Relaxed structures from a DFT study of the reaction Ga(CH3)2* → GaCH3* + CH3* (decomposition of an adsorbed fragment; the group's CH3 moves to a surface Ga atom that is three or more bonds from its site, and its Ga atom bonds to a surface Sb atom that is two bonds from its site) at two bonded surface atoms (Ga-CH3 and Sb-Ga(CH3)2) on otherwise clean GaSb(110)

They can include metastable forms and reference structures, such as a clean host or a free molecule. Learned potentials proposed many of the starting structures, and made any amorphous part.

A slab (C3Ga31H21Sb30), relaxed in r2SCAN+rVV10 with the first 24 atoms held:
85
Lattice="12.9505 0 0 0 12.2098 0 0 0 27.5" pbc="T T F"
H 2.158 3.586 6
H 6.475 3.586 6
H 10.792 3.586 6
H 2.158 9.691 6
H 6.475 9.691 6
H 10.792 9.691 6
H 0 0.906 6.122
H 4.317 0.906 6.122
H 8.634 0.906 6.122
H 0 7.011 6.122
H 4.317 7.011 6.122
H 8.634 7.011 6.122
Ga 0 0 7.404
Ga 4.317 0 7.404
Ga 8.634 0 7.404
Sb 2.158 4.579 7.404
Sb 6.475 4.579 7.404
Sb 10.792 4.579 7.404
Ga 0 6.105 7.404
Ga 4.317 6.105 7.404
Ga 8.634 6.105 7.404
Sb 2.158 10.684 7.404
Sb 6.475 10.684 7.404
Sb 10.792 10.684 7.404
Ga 2.158 2.964 9.503
Ga 6.475 2.974 9.521
Ga 10.792 2.972 9.521
Ga 2.165 9.076 9.52
Ga 6.472 9.074 9.515
Ga 10.79 9.076 9.517
Sb -0.001 1.442 9.578
Sb 4.318 1.444 9.574
Sb 8.632 1.447 9.574
Sb 4.318 7.545 9.586
Sb 0.001 7.557 9.574
Sb 8.632 7.552 9.575
Sb 2.165 4.501 11.663
Sb 6.473 4.485 11.704
Sb 10.786 4.489 11.706
Ga 4.329 6.032 11.739
Ga 8.625 6.022 11.712
Ga 12.946 6.016 11.704
Sb 2.161 10.565 11.723
Sb 6.479 10.574 11.706
Sb 10.785 10.577 11.708
Ga 0 12.097 11.7
Ga 4.321 12.102 11.694
Ga 8.63 12.115 11.701
Sb 4.351 1.464 13.825
Sb 8.614 1.473 13.835
Sb 12.945 1.468 13.832
Ga 2.178 2.961 13.811
Ga 10.78 2.997 13.913
Ga 6.48 3.056 13.95
Sb 4.332 7.488 13.926
Sb 0.007 7.574 13.856
Sb 8.614 7.567 13.866
Ga 2.217 9.075 13.948
Ga 6.434 9.095 13.927
Ga 10.782 9.097 13.929
Ga 12.808 5.581 15.538
Ga 4.325 11.687 15.525
Ga 8.634 11.688 15.516
Ga 12.947 11.674 15.504
Ga 8.579 5.565 15.553
Sb 2.217 4.505 15.982
Ga 4.495 6.021 16.141
Sb 10.722 4.243 16.291
Sb 6.464 4.254 16.304
Sb 2.157 10.407 16.275
Sb 6.483 10.395 16.273
Sb 10.791 10.392 16.272
H 4.52 1.676 17.277
Ga 2.074 2.446 17.603
H 0.023 0.944 17.835
C 4.28 7.086 17.792
H 3.371 7.689 17.753
H 5.137 7.751 17.916
C 3.799 1.657 18.098
H 12.544 2.59 18.305
C 0.378 1.838 18.361
H 3.674 0.637 18.467
H 4.227 6.415 18.652
H 4.235 2.26 18.901
H 0.54 1.547 19.402

A slab (C3Ga31H21Sb30), relaxed in r2SCAN+rVV10 with the first 24 atoms held:
85
Lattice="12.9505 0 0 0 12.2098 0 0 0 27.5" pbc="T T F"
H 2.158 3.586 6
H 6.475 3.586 6
H 10.792 3.586 6
H 2.158 9.691 6
H 6.475 9.691 6
H 10.792 9.691 6
H 0 0.906 6.122
H 4.317 0.906 6.122
H 8.634 0.906 6.122
H 0 7.011 6.122
H 4.317 7.011 6.122
H 8.634 7.011 6.122
Ga 0 0 7.404
Ga 4.317 0 7.404
Ga 8.634 0 7.404
Sb 2.158 4.579 7.404
Sb 6.475 4.579 7.404
Sb 10.792 4.579 7.404
Ga 0 6.105 7.404
Ga 4.317 6.105 7.404
Ga 8.634 6.105 7.404
Sb 2.158 10.684 7.404
Sb 6.475 10.684 7.404
Sb 10.792 10.684 7.404
Ga 2.156 2.959 9.503
Ga 6.478 2.954 9.495
Ga 10.791 2.982 9.52
Ga 2.145 9.072 9.509
Ga 6.482 9.07 9.508
Ga 10.798 9.085 9.526
Sb 4.317 1.429 9.591
Sb 8.648 1.442 9.578
Sb 12.936 1.447 9.574
Sb 12.944 7.542 9.595
Sb 4.313 7.562 9.566
Sb 8.643 7.554 9.584
Sb 2.158 4.509 11.646
Sb 6.471 4.518 11.628
Sb 10.798 4.489 11.709
Ga 4.309 6.044 11.703
Ga 8.646 6.017 11.724
Sb 2.111 10.582 11.694
Sb 6.521 10.569 11.7
Ga 4.319 12.041 11.696
Ga 8.66 12.118 11.715
Ga 12.922 12.126 11.709
Ga 12.947 6.03 11.756
Sb 10.794 10.533 11.757
Sb 4.311 1.445 13.818
Sb 0.009 1.502 13.839
Sb 8.633 1.502 13.841
Ga 2.188 3.021 13.821
Ga 6.446 3.003 13.778
Sb 4.289 7.655 13.777
Ga 10.797 3.041 13.939
Ga 2.086 9.103 13.902
Ga 6.488 9.091 13.917
Sb 0.035 7.409 13.998
Sb 8.622 7.467 13.951
Ga 10.837 8.992 13.981
Ga 4.316 11.642 15.504
Ga 8.636 11.693 15.49
Ga 12.941 11.702 15.499
Ga 8.769 5.454 15.709
Sb 2.311 4.461 16.017
Sb 6.254 4.515 15.954
Ga 4.252 6.284 15.967
Ga 12.84 5.901 16.252
Sb 2.135 10.407 16.25
Sb 6.495 10.395 16.256
Sb 10.789 10.409 16.259
Sb 10.881 4.106 16.374
Ga 4.297 2.971 17.015
C 4.316 7.2 17.717
H 1.028 7.596 17.813
H 5.242 7.769 17.81
H 3.474 7.885 17.821
C 0.099 7.028 17.857
H 12.214 7.729 17.915
H 5.298 0.919 18.186
H 3.51 0.874 18.272
C 4.394 1.512 18.324
H 4.271 6.462 18.52
H 0.101 6.4 18.75
H 4.43 1.978 19.313

A slab (C3Ga31H21Sb30), relaxed in r2SCAN+rVV10 with the first 24 atoms held:
85
Lattice="12.9505 0 0 0 12.2098 0 0 0 27.5" pbc="T T F"
H 2.158 3.586 6
H 6.475 3.586 6
H 10.792 3.586 6
H 2.158 9.691 6
H 6.475 9.691 6
H 10.792 9.691 6
H 0 0.906 6.122
H 4.317 0.906 6.122
H 8.634 0.906 6.122
H 0 7.011 6.122
H 4.317 7.011 6.122
H 8.634 7.011 6.122
Ga 0 0 7.404
Ga 4.317 0 7.404
Ga 8.634 0 7.404
Sb 2.158 4.579 7.404
Sb 6.475 4.579 7.404
Sb 10.792 4.579 7.404
Ga 0 6.105 7.404
Ga 4.317 6.105 7.404
Ga 8.634 6.105 7.404
Sb 2.158 10.684 7.404
Sb 6.475 10.684 7.404
Sb 10.792 10.684 7.404
Ga 2.172 2.969 9.516
Ga 6.476 2.967 9.501
Ga 10.78 2.966 9.52
Ga 2.163 9.068 9.504
Ga 6.468 9.09 9.532
Ga 10.791 9.072 9.511
Sb 4.324 1.443 9.58
Sb 8.626 1.441 9.583
Sb 0.002 1.462 9.565
Sb 0 7.547 9.561
Sb 4.323 7.539 9.6
Sb 8.623 7.55 9.583
Ga 0.003 5.954 11.637
Sb 6.465 4.444 11.696
Sb 2.174 4.453 11.707
Sb 10.777 4.461 11.715
Ga 4.314 6.002 11.746
Ga 8.624 5.992 11.706
Sb 2.156 10.616 11.661
Sb 6.477 10.597 11.738
Sb 10.798 10.615 11.675
Ga 4.314 12.133 11.729
Ga 8.641 12.138 11.74
Ga 12.948 12.16 11.708
Sb 0.017 7.476 13.736
Sb 0.008 1.553 13.844
Sb 8.649 7.582 13.827
Ga 2.144 9.024 13.762
Ga 10.866 9.054 13.806
Sb 4.222 1.431 13.929
Sb 8.699 1.462 13.932
Ga 6.454 2.889 13.864
Sb 4.291 7.479 13.922
Ga 6.419 9.044 13.909
Ga 2.142 3.149 14.044
Ga 10.818 3.131 14.043
Ga 8.627 11.593 15.548
Ga 12.899 11.734 15.453
Ga 8.816 5.652 15.578
Ga 4.32 11.569 15.57
Sb 6.423 4.582 15.903
Ga 0.092 6.157 16.007
Sb 2.018 10.293 16.132
Ga 4.127 6.058 16.186
Sb 10.868 10.286 16.201
Sb 6.484 10.285 16.307
Sb 2.091 4.4 16.353
Sb 10.959 4.458 16.386
H 5.9 2.404 17.436
Ga 0.253 8.218 17.439
H 7.657 2.727 17.469
C 6.665 3.173 17.535
C 4.359 7.155 17.819
H 5.28 7.738 17.792
H 3.518 7.846 17.922
H 6.551 3.69 18.485
H 4.376 6.497 18.69
C 0.185 8.921 19.277
H 0.1 10.006 19.289
H 12.282 8.486 19.8
H 1.103 8.632 19.794

A slab (C3Ga31H21Sb30), relaxed in r2SCAN+rVV10 with the first 24 atoms held:
85
Lattice="12.9505 0 0 0 12.2098 0 0 0 27.5" pbc="T T F"
H 2.158 3.586 6
H 6.475 3.586 6
H 10.792 3.586 6
H 2.158 9.691 6
H 6.475 9.691 6
H 10.792 9.691 6
H 0 0.906 6.122
H 4.317 0.906 6.122
H 8.634 0.906 6.122
H 0 7.011 6.122
H 4.317 7.011 6.122
H 8.634 7.011 6.122
Ga 0 0 7.404
Ga 4.317 0 7.404
Ga 8.634 0 7.404
Sb 2.158 4.579 7.404
Sb 6.475 4.579 7.404
Sb 10.792 4.579 7.404
Ga 0 6.105 7.404
Ga 4.317 6.105 7.404
Ga 8.634 6.105 7.404
Sb 2.158 10.684 7.404
Sb 6.475 10.684 7.404
Sb 10.792 10.684 7.404
Ga 2.172 2.969 9.516
Ga 6.476 2.967 9.501
Ga 10.78 2.966 9.52
Ga 2.163 9.067 9.503
Ga 6.469 9.089 9.531
Ga 10.792 9.072 9.511
Sb 4.325 1.443 9.58
Sb 8.627 1.441 9.582
Sb 0.002 1.461 9.565
Sb 0 7.546 9.561
Sb 4.324 7.539 9.599
Sb 8.624 7.55 9.582
Ga 0.003 5.954 11.638
Sb 6.465 4.444 11.697
Sb 2.174 4.452 11.708
Sb 10.779 4.458 11.717
Ga 4.314 6.001 11.745
Ga 8.626 5.988 11.702
Sb 2.156 10.615 11.659
Sb 6.479 10.598 11.735
Sb 10.799 10.615 11.676
Ga 4.314 12.131 11.728
Ga 8.643 12.14 11.741
Ga -0.001 12.16 11.71
Sb 0.017 7.476 13.737
Sb 0.009 1.551 13.848
Sb 8.65 7.584 13.82
Ga 2.144 9.023 13.758
Ga 10.866 9.054 13.809
Sb 4.225 1.427 13.929
Sb 8.698 1.463 13.935
Ga 6.452 2.89 13.868
Sb 4.293 7.479 13.918
Ga 6.42 9.043 13.904
Ga 2.144 3.147 14.045
Ga 10.818 3.131 14.048
Ga 12.9 11.725 15.449
Ga 8.632 11.587 15.542
Ga 8.818 5.66 15.575
Ga 4.331 11.563 15.569
Sb 6.425 4.59 15.904
Ga 0.099 6.152 16.005
Sb 2.024 10.293 16.126
Ga 4.132 6.066 16.186
Sb 10.867 10.284 16.205
Sb 6.493 10.272 16.305
Sb 2.101 4.401 16.352
Sb 10.958 4.468 16.387
H 7.471 2.516 17.327
Ga 0.296 8.202 17.445
C 6.652 3.197 17.552
H 5.719 2.644 17.657
C 4.358 7.172 17.816
H 5.339 7.646 17.85
H 3.599 7.959 17.843
H 6.864 3.745 18.468
H 4.235 6.537 18.696
C 0.24 8.898 19.286
H 0.123 9.98 19.303
H 12.362 8.434 19.824
H 1.177 8.636 19.783
